Simulation summary

orthorhombic MnPt3Cu intermetallic (Cmcm, orthorhombic), (010)-oriented surface, 9.2 Å film; GGA-PBEsol (remark: not the ground state); surface formation energy: 1.9 J/m²
tetragonal SrScPt2Zn intermetallic (I-4m2, tetragonal), (100)-oriented surface, 6.3 Å film; GGA-PBEsol; surface formation energy: 1.2 J/m²
(001) K2NiF4-type CoK2F4 surface (I4/mmm, tetragonal), 13.0 Å film; MS-B86bl (remark: doubtful: it includes the strain energy of another functional's geometry); surface formation energy: 0.1 J/m²
trigonal Mn2Ga2Sn intermetallic (P-3m1, trigonal), (10-10)-oriented surface, 11.3 Å film; SOGGA (remark: doubtful: it includes the strain energy of another functional's geometry); surface formation energy: 1.6 J/m²
(11-20) rhombohedral SnGeSeTe surface (R3m, rhombohedral), 4.2 Å film; MACE-MPA-0 (machine-learned potential); surface formation energy: 0.2 J/m²
monoclinic Ti2CuAl intermetallic (P21/m, monoclinic), (001)-oriented surface, 22.5 Å film; r²SCAN; surface formation energy: 2.5 J/m²
(101) tetragonal niobium molybdenum germanide Nb4MoGe3 surface (I4/mcm, tetragonal), 11.3 Å film; SevenNet-0 (machine-learned potential); surface formation energy: 1.6 J/m²
monoclinic Ni3Cu4 intermetallic (C2/m, monoclinic), (001)-oriented surface, 5.2 Å film; r2SCAN+rVV10 (remark: doubtful: it includes the strain energy of another functional's geometry); surface formation energy: 2.4 J/m²
tetragonal Zr8Cu intermetallic (I4/mmm, tetragonal), (100)-oriented surface, 9.5 Å film; EAM (force field); surface formation energy: 1.5 J/m²
monoclinic Sr2Pt2Al3 intermetallic (C2/m, monoclinic), (001)-oriented surface, 12.9 Å film; MACE-MPA-0 (machine-learned potential); surface formation energy: 0.9 J/m²
orthorhombic CaCuAl intermetallic (Pnma, orthorhombic), (100)-oriented surface, 3.5 Å film; PET-OMat-S (machine-learned potential); surface formation energy: 0.9 J/m²
tetragonal MgScHfFe intermetallic (P4mm, tetragonal), (110)-oriented surface, 4.3 Å film; r2SCAN+rVV10; surface formation energy: 1.6 J/m²